First-principles data

According to WC, hafnium digermanide (HfGe2) (I4/mmm) (remark: doubtful: it includes the strain energy of another functional's geometry) has a ΔHf of -0.33 eV per atom.
Experiment gives CdSnP2 (I-42d) a formation enthalpy of -89.8 kJ/mol, or -0.233 eV/atom. According to GGA-PBEsol, cadmium tin phosphide (CdSnP2) (Amm2) (remark: doubtful: it relaxed to a cell whose proportions differ from the given one's by over 8%) has a ΔHf of -0.01 eV per atom.
According to HSE, cesium hexafluoroiodate(V) (CsIF6) (R-3m) has a ΔHf of -1.94 eV per atom.
According to rev-vdW-DF2, WSnS4 (Cm) has a ΔHf of -0.44 eV per atom.
At the GGA-PBEsol level, Co4Pt3Ni3 (P3m1) shows a ΔHf of 0.06 eV per atom.
According to HSE, Na2LiMnH6 (P-3m1) (remark: doubtful: it includes the strain energy of another functional's geometry) has a ΔHf of -0.17 eV per atom.
At the r²SCAN level, YNaSn2S4 (P2/m) shows a ΔHf of -1.21 eV per atom.
According to rVV10, Ta4ReSe10 (Cm) has a ΔHf of -0.66 eV per atom.
According to HSE, RuAl5 (P-3m1) (remark: doubtful: it includes the strain energy of another functional's geometry) has a ΔHf of -0.21 eV per atom.
At the r²SCAN level, NaLaTa2O6 (Fm-3m) shows a ΔHf of -3.02 eV per atom.
At the vdW-DF level, hexagonal ZnIn2S4 (P-3m1) (remark: doubtful: it includes the strain energy of another functional's geometry) shows a ΔHf of -0.70 eV per atom.
At the HSE level, V2MoS2Se4 (P3m1) (remark: doubtful: it includes the strain energy of another functional's geometry) shows a ΔHf of -0.88 eV per atom.